{"compound": "CaLa2Ag6", "space_group": "P6/mmm", "system": "neutral Ag interstitial, 27-atom cell", "method": "HSE06", "density of states within about 0.4 eV of the Fermi level [states/eV per atom]": 0.546}